First-principles data

Task: estimate the LAK on r2SCAN geometries result for a Ga atom (bonded to 4 O; 2.44 Å from the defect) at an O vacancy holding two H (charge +2; as one H on metal and a hydroxyl; the missing O was bonded to 2 Ga and 1 Zn; nearest metals Ga at 1.8 Å, Ga at 1.9 Å, Zn at 3.2 Å, Ga at 3.4 Å and Ga at 3.5 Å) in amorphous ternary oxide containing gallium and zinc in a mole ratio of 2 to 1 (remark: such values missed their lab check; a learned potential made the glass).
Answer: quadrupole interaction constant C_Q of the ⁷¹Ga nucleus 14.1 MHz

Task: estimate the r2SCAN+rVV10//rev-vdW-DF2 result for the fragmentation of the cyclic adsorbate C(CH2CH3)(SiI3)CHCHCHCH into ethyl-Cp and SiI3 adspecies on the cobalt/silicon-terminated (110) facet of CoSi2 (remark: not checked against measurements).
Answer: reaction energy with each species adsorbed separately -1.95 eV

Task: estimate the rev-vdW-DF2 result for an adsorbed V monomer on clean NiSi(010) (Miller indices referred to the Pnma cell with shortest edge b) (remark: the same calculation in r2SCAN+rVV10 missed its lab check on barriers; the adatom is metastable, as it's lower once it enters or rearranges the surface; probably depends on the cell's size; functionals disagree on its spin; the thin slab distorts; the surface is metastable, as it has a lower form).
Answer: minimum activation energy for surface diffusion by hopping 1.438 eV and activation energy for surface diffusion by hopping, second-lowest-barrier direction 1.968 eV

Q: What does r2SCAN meta-GGA give for an O vacancy near the interface of SiO2 on Si(111) (2.4 Å into the amorphous SiO2 from interface 1, at a site bonded to 2 Si) (remark: one site in one model; shallow levels aren't counted)?
A: The Fermi-level-independent charge state within the band gap of Si is 0.00 e.

Q: What does HSE06 hybrid DFT give for a near-interface Ga vacancy with 3 added H in an amorphous SiO2/amorphous InGaZnO4 stack (distance from interface 1 into the amorphous InGaZnO4: 2.6 Å) (remark: one site in one model; includes a wider rearrangement of the stack; not checked against measurements)?
A: The binding energy (positive if bound) relative to 3 separate atoms of interstitial H 6.0 Å into the amorphous InGaZnO4, Fermi level at mid-gap of amorphous InGaZnO4 is 1.23 eV and the interstitial-H binding energy (positive if bound) relative to 3 separate H_i 6.0 Å into amorphous InGaZnO4, Fermi energy at the a-InGaZnO4 CBM is 1.93 eV.

Q: What does TASK give for an interstitial C atom close to the interface between Al2O3 and 4H-SiC(0001) (interface 2, 4H-SiC (000-1) (C face)/amorphous Al2O3, d = 4.4 Å into the Al2O3, in the +2 charge state bonded to 1 Al + 2 O, in the -2 charge state to 3 Al + 1 O) (remark: one site in one model; includes a wider rearrangement of the stack; the defect moves or rebonds away from this site; the same calculation in HSE06 missed its lab check)?
A: The U_eff (q = -1) is 0.69 eV.

Task: estimate the harmonic transition-state theory on RPBE//rev-vdW-DF2 result for CH3CH(CH3)OH* → CH3C(CH3)OH* + H* on Rh(111) precovered with 3.0 PF3/nm² (1.01 nm² of surface per periodic cell) (remark: any barrier to entering the layer is left out; may be too fast, as any rise to the separated fragments isn't counted).
Answer: log10 γ (reaction probability per gas-phase collision with the surface, no blocking by the layer, 300 °C) -14.7

Q: What does r2SCAN meta-GGA give for a Zn atom (bonded to 4 O; 3.46 Å from the defect) at interstitial H (charge +1; as a hydroxyl; nearest metals Zn at 2.2 Å, Zn at 2.4 Å, Zn at 2.4 Å, Zn at 2.5 Å and Zn at 3.2 Å) in amorphous oxide with a metal composition of In:Ga:Zn = 2:1:3 (remark: not checked against measurements; a learned potential made the glass; includes a lasting rearrangement of the glass; without the cell's charged background, about 0.2 eV higher per unit of positive charge; with the core hole its sign may differ)?
A: The initial-state Zn 1s core-level binding energy shift relative to the Zn average in the defect-free film is 0.14 eV and the initial-state zinc 1s core-electron binding energy minus that of the same atom without the defect is -0.01 eV.

Task: estimate the ωB97M-V/SMD//B3LYP-D4 result for the first transition state in the aqueous cleavage of the Si-O bond of Si(NH2)3-OSiH3 (a cluster model of silicon oxynitride) by OH⁻ with N(CH3)4⁺ (3 further explicit waters, etchant at 1 mol/L, its parts already together, associative path; at this point: Si-O forms and H transfer).
Answer: Wiberg bond index (WBI) for the Si-O bond to the departing group 0.62, IAO charge on the central Si atom 1.75 e, IAO-derived partial atomic charge on the O being displaced -1.03 e and WBI(Si–O, forming) 0.21

Task: estimate the DD-r2SCAN result for C on O's site next to Si on Hf's site in monoclinic HfO2 in P21/c (on the O site with 4 Hf neighbours at a mean 2.20 Å, net spin 0 μB at charge 0 and 1 μB at charge -1) (remark: it has rearranged away from the named sites; one charge is never the lowest (negative U); a lower electronic state was found; one vibration describes it poorly; the carrier changes its orbital on the way; from an extrapolated curve; such barriers missed their lab check, and real ones can be far lower).
Answer: electron capture barrier Eb (classical, CCD, initial charge state q = 0) 0.00 eV

Task: estimate the r2SCAN on r2SCAN+rVV10 geometries result for an N atom (in C16H41HfN4, which has no bond to the surface; bonded to 2 C and Hf; one of 3 alike) of reacted Hf(NEt2)4 (turned into C16H41HfN4 (with H from the slab, with no bond to the surface)) on Ru(0001) slab with H adatoms in threefold fcc sites at full monolayer coverage (coverage = 0.63/nm2) (remark: other products may be lower).
Answer: Bader atomic charge q(N) in the electronic ground state -1.28 e and range (max − min) of N 1s shifts over like atoms in the initial-state approximation 0.36 eV

Q: What does rev-vdW-DF2 give for cyclo[CCH2CH2CHCHCH2CH2CH] on N-covered Ir(111), θ(N) = 3.9 nm⁻² (1.03 nm² of surface per periodic cell) (remark: this method missed its lab check on clean surfaces; the layer rearranges into a higher form than its reference, and a lower one may exist)?
A: The ΔE_form (ref. CH4(g) and H2(g)) is 6.77 eV and the change in E_ads with respect to the pristine surface (positive = less strongly bound) is 0.59 eV.

Task: estimate the ωB97M-V/SMD//B3LYP-D4 result for the aqueous cleavage of the Si-Sb bond of Si(OH)3-SbH2 (a cluster model of antimony-doped silicon) by water (+3 explicit H2O, pure H2O, associative) (remark: this method missed its lab check).
Answer: ΔE‡_elec(gas) contribution to ΔG‡ (25 °C) 64.3 kJ mol⁻¹, continuum solvation component of the Gibbs free energy barrier at 25 °C -53.1 kJ mol⁻¹, ΔZPVE term in ΔG‡ (25 °C) 5.4 kJ mol⁻¹, finite-temperature enthalpy correction to the Gibbs free energy barrier (without ZPVE) at 25 °C -1.4 kJ mol⁻¹ and −TΔS‡ at 25 °C 45.3 kJ mol⁻¹

Task: estimate the harmonic transition-state theory on rev-vdW-DF2 result for the reaction SiBr2I2* → SiBr2I* + I* on Mo/Si-terminated tetragonal MoSi2(110) (remark: this method missed its lab check on barriers; the barrier may be too low, as DFT didn't follow the whole path).
Answer: base-10 logarithm of the forward reaction rate constant in s⁻¹ at 200 °C 9.2, base-10 logarithm of the forward reaction rate constant in s⁻¹ at 300 °C 9.8, base-10 logarithm of the forward reaction rate constant in s⁻¹ at 400 °C 10.2, log10 kb (s⁻¹ per site, unit coverages) at 300 °C 3.4 and log10 of the reaction probability per incident gas molecule at 300 °C 0.0

Task: estimate the r2SCAN+rVV10 result for Si(111)-(2×2) with adatoms and rest atoms and 3.9 HCl nm⁻² adsorbed on the initially clean surface (simulation cell with a 1.53 nm² cross-section parallel to the surface) (remark: a rebuilt layer, which a real surface needn't reach; this method missed its lab check on level shifts).
Answer: shift of the vacuum level from the unmodified surface, relative to the potential deep in the slab 0.32 eV

Task: estimate the r2SCAN on r2SCAN+rVV10 geometries result for a surface Al atom (bonded to 4 O, and to Cl of the adsorbate; 1.0 Å below the adsorbate-free surface's top heavy atom) beside intact adsorbed ZrCl4 on bare amorphous Al2O3 (coverage 0.90 per nm²) (remark: one small patch, and a learned potential made the glass; at best metastable, as a reacted form is lower).
Answer: Bader atomic charge q(Al) in the electronic ground state 2.48 e and final-state Bader charge of Al, including the core-hole charge 2.85 e

Q: What does DD-PBE0 on HSE06 geometries give for W on Hf's site next to interstitial O in HfZrO4 in Pc (polar orthorhombic phase, Hf and Zr in alternate (001) planes, charge -1, spin 1/2, about C1 symmetry, nucleus: O with 1 W at 1.99 Å, 1 Hf at 2.11 Å and 1 Zr at 2.16 Å, part of the defect, 1.99 Å from the atom with the most spin)?
A: The isotropic hyperfine parameter a for ¹⁷O is -5.33 MHz, the axial component of the ¹⁷O hyperfine tensor, (A∥ − A_iso)/2 is -8.33 MHz, the ¹⁷O quadrupolar coupling constant CQ is -3.60 MHz and the N↑ − N↓ in the atom's Voronoi cell is 0.053 electrons.

Q: What does transition-state theory on r2SCAN+rVV10 give for the reaction Si-O + H2S → Si-SH + H-O of one molecule with one Si-O bond in amorphous fluorinated silicon oxide (SiOF) with 7 at.% fluorine (simulation cell Si36F8O68) (single site chosen for a low-energy product: bond length 1.63 Å, Si under attack with 4 O neighbors, departing O with 2 Si neighbors and a bond angle of 128°) (remark: not checked against measurements; the glass is a bond-switching model; may be several orders of magnitude too high; rough, as the saddle's unstable mode wasn't resolved; no tunnelling or back reaction)?
A: The base-10 logarithm of the unimolecular rate constant in s⁻¹ for reaction of the pre-reactive complex at 25 °C is -36.0 and the log10(r/s⁻¹) for the per-bond rate r at 25 °C and an equilibrium gas pressure of 1 bar is -45.3.

Task: estimate the HISS result for titanium at an interstitial site (Ti_i) in ZB GaAs (M_tot = 2 μ_B at q = +2, M_tot = 3 μ_B at q = +1) (remark: such values missed their lab check).
Answer: energy released on relaxing charge state +2 from the equilibrium geometry of charge state +1 to its own 0.12 eV, Huang–Rhys factor for lattice relaxation after the charge-state change +1 → +2, evaluated in charge state +2 6.1, effective vibrational quantum ħΩ at charge +2 along the generalized coordinate Q between charge states +2 and +1 19 meV, energy released on relaxing charge state +1 from the equilibrium geometry of charge state +2 to its own 0.12 eV, Huang–Rhys factor for lattice relaxation after the charge-state change +2 → +1, evaluated in charge state +1 5.9 and effective vibrational quantum ħΩ at charge +1 along the generalized coordinate Q between charge states +2 and +1 20 meV

Q: What does transition-state theory on RPBE//r2SCAN+rVV10 give for the reaction NH3(g) → NH2* + H* (dissociative adsorption; NH2 goes to the In rest atom and H to the In adatom) at an adatom and the nearest rest atom (bare In and bare In) on clean InN(0001)-2×2 with In adatoms (1.30 nm² cell) (remark: r2SCAN+rVV10 missed its lab check on barriers; the path was followed in a higher electronic state)?
A: The log10 k (s⁻¹) for barrier crossing from the adsorbed state, 400 °C is 2.7, the log10 k (s⁻¹) for barrier crossing from the adsorbed state, 550 °C is 4.5 and the log10 k (s⁻¹) for barrier crossing from the adsorbed state, 700 °C is 5.7.

Task: estimate the HSE06 hybrid DFT result for P on Si's site next to interstitial O in α-quartz SiO2 in P3221 (net spin 0 μB at charge +1 and 1 μB at charge 0, in a metastable form at charge 0) (remark: a lower electronic state was found; one vibration describes it poorly; from an extrapolated curve; such values missed their lab check).
Answer: Huang–Rhys factor for lattice relaxation after the charge-state change +1 → 0, evaluated in charge state 0 130

Task: estimate the r2SCAN meta-GGA result for an In atom (with a share of the trapped electrons; neighbours O at 2.09, 2.18, 2.19 and 2.33 Å; nearest metal Ga at 2.96 Å; 1.95 Å from the defect) at an O vacancy (charge 0; the missing O was bonded to 3 In and 1 Ga; nearest metals Ga at 1.8 Å, In at 2.0 Å, In at 2.0 Å, In at 2.8 Å and In at 3.6 Å) in amorphous ternary oxide containing indium and gallium in a mole ratio of 1 to 2 (remark: such values missed their lab check, which had only other elements; a learned potential made the glass).
Answer: indium-115 quadrupolar coupling C_Q 196 MHz and quadrupolar asymmetry parameter ηQ 0.82

Q: What does DD-RSH-CAM give for a tin atom occupying a zinc lattice site (Sn_Zn) in Zn4SeS3 in P-43m, #215 (ordered phase of the alloy)?
A: The q_max (stable charge states) is 2 e and the lowest stable charge state is 0.00 e.

Q: What does ωB97M-V//PBE0-D3(BJ) give for the gas-phase reaction W(CO)5(NH3) → W(CO)5 + NH3 (remark: this method missed its lab check)?
A: The reaction Gibbs energy, ΔrG, at T = 700 K and p = 1 bar is 38 kJ mol⁻¹.